First-principles data

## TiWCSi in No. 160, -2.4% (0001) biaxial strain
DFT-PBEsol results
D(E) averaged from about 0.2 eV below to about 0.2 eV above E<sub>F</sub>: 0.780 states/eV per atom
mean Fermi velocity ⟨v<sub>F</sub>⟩: 3.866 10⁵ m/s
strain-induced change in total energy: 10.91 meV/atom
direction-averaged in-plane stress σ<sub>ip</sub> (positive for tension): -5.932 GPa

## GaBN<sub>2</sub> in No. 160
DFT-PBEsol results
remark: without LO-TO splitting
highest optical phonon frequency at Γ: 1067 cm⁻¹

## Pd-Ag-Cu-Sn compound Pd<sub>7</sub>AgCuSn<sub>3</sub> in No. 44, cell parameters taken from Ni<sub>7</sub>AgCuSn<sub>3</sub>
DFT-r2SCAN results
D(E) averaged from about 0.4 eV below to about 0.4 eV above E<sub>F</sub>: 0.304 states/eV per atom

## Nb-Ag compound Nb<sub>3</sub>Ag in No. 223
DFT-HSE06 results
calculated E<sub>gap</sub>: 0.0 eV
experiment: Nb3Ag (phase not stated): band gap 0 eV (a metal, no gap)

## Ti-Cu-Ru compound Ti<sub>2</sub>Cu<sub>3</sub>Ru in No. 65
optB88-vdW results
D(E) averaged from about 0.2 eV below to about 0.2 eV above E<sub>F</sub>: 0.918 states/eV per atom

## SnGeBi<sub>4</sub>Te<sub>8</sub> in No. 8
HSE06@PBE results
remark: doubtful: the k-points may have missed a band edge, or a crossing of bands
calculated E<sub>gap</sub>: 0.3 eV

## La<sub>4</sub>Cu<sub>4</sub>O<sub>4</sub>SSe<sub>3</sub> in No. 99, +1.6% [110] uniaxial strain, lateral dimensions fixed
DFT-PBEsol results
electron effective mass m*: 0.55 m0

## Mo-Mn-Ga compound MoMn<sub>2</sub>Ga in No. 225
DFT-HSE06 results
remark: doubtful
magnetization M: 1.4 μB per atom

## SrCu6F8 in R-3
PET-MAD-S 1.6 (machine-learned potential) results
elastic tensor component C<sub>44</sub>: 24.50 GPa
ν<sub>H</sub>: 0.406
polycrystalline longitudinal sound velocity: 4.208 km s⁻¹
polycrystalline shear wave velocity: 1.673 km s⁻¹
θ<sub>D</sub> from the mean sound velocity: 244.0 K

## Pb4SSe2Te in Fmmm
GFN1-xTB (tight binding) results
ΔE relative to the I-4m2 configuration: -13.18 meV/atom

## Ti-Mn-Pt-Zn compound TiMnPtZn in No. 119
HSEsol results
magnetization M: 0.0 μB per atom

## Au<sub>2</sub>SnS<sub>2</sub>Se in No. 36
DFT-r2SCAN results
remark: without LO-TO splitting
highest optical phonon frequency at Γ: 374 cm⁻¹

## InNiGaF6 in P312
DFT-r2SCAN results
volume: 16 A^3/atom

## Ta15Ru in Pm-3m, at 2.5 GPa
DFT-r2SCAN results
D(E) averaged from about 0.4 eV below to about 0.4 eV above E<sub>F</sub>: 1.113 states/eV per atom

## yttrium manganese iron germanide Y<sub>2</sub>MnFe<sub>3</sub>Ge<sub>4</sub> in No. 21
vdW-DF-C09 results
D(E) averaged from about 0.2 eV below to about 0.2 eV above E<sub>F</sub>: 0.891 states/eV per atom
spin polarization near the Fermi level: -50.53 %
maximum spin magnetic moment on a single atom: 2.225 Bohr magnetons

## barium titanium selenide in No. 140
PBEsol+DMFT results
largest persistent d-electron local moment in the paramagnet: 0.000 Bohr magnetons
max. d-shell μ<sub>inst</sub>: 1.485 Bohr magnetons